We ran WC on NbTa [Cmmm, No. 65] and found that its DOS near E$_{F}$ (about ±0.2 eV) is 1.386 states/eV per atom and its Fermi velocity averaged over the Fermi surface is 5.445 10⁵ m/s.
When a (110)-oriented CrB$_{4}$ surface [Immm, No. 71] (9.7 Å film) is calculated with PBE (remark: doubtful), the DOS near E$_{F}$ (about ±0.2 eV) is 0.325 states/eV per atom.
When a (110)-oriented Al$_{2}$CoRu surface [P4/mmm, No. 123] (8.2 Å film) is calculated with PBEsol, the DOS near E$_{F}$ (about ±0.2 eV) is 1.001 states/eV per atom.
We ran PBE on BiIn [P4/nmm, No. 129] (remark: doubtful) and found that its DOS near E$_{F}$ (about ±0.2 eV) is 0.281 states/eV per atom.
When CoMnTi$_{2}$ [P4/mmm, No. 123] is calculated with PBE, the DOS near E$_{F}$ (about ±0.2 eV) is 0.458 states/eV per atom and the Fermi velocity averaged over the Fermi surface is 2.600 10⁵ m/s.
When W$_{3}$Nb [Cmmm, No. 65] is calculated with LDA, the DOS near E$_{F}$ (about ±0.2 eV) is 0.407 states/eV per atom and the Fermi velocity averaged over the Fermi surface is 7.325 10⁵ m/s.
When the (10-10) surface of RbC8 [P6/mmm] (12.8 Å film) is calculated with LDA, the DOS near E$_{F}$ (about ±0.2 eV) is 0.538 states/eV per atom.
We ran PBE+D3(BJ) on a (111)-oriented bcc Au surface (12.4 Å film) and found that its DOS near E$_{F}$ (about ±0.2 eV) is 0.275 states/eV per atom.
When a (001)-oriented rock-salt VC surface [Fm$\bar{3}$m, No. 225] (8.3 Å film) is calculated with PBEsol, the DOS near E$_{F}$ (about ±0.2 eV) is 0.602 states/eV per atom.
When a (100)-oriented V$_{2}$Nb$_{2}$CN$_{3}$ surface [Imm2, No. 44] (7.2 Å film) is calculated with PBEsol, the DOS near E$_{F}$ (about ±0.2 eV) is 0.673 states/eV per atom.
When a 2D sheet of ZrHf$_{3}$Se$_{7}$Te [Cm, No. 8] (2 layers) is calculated with PBE+D3(BJ) (remark: doubtful), the DOS near E$_{F}$ (about ±0.2 eV) is 0.091 states/eV per atom.
When the (001) surface of TiW4 [C2/m] (8.2 Å film) is calculated with PBEsol, the DOS near E$_{F}$ (about ±0.2 eV) is 0.943 states/eV per atom.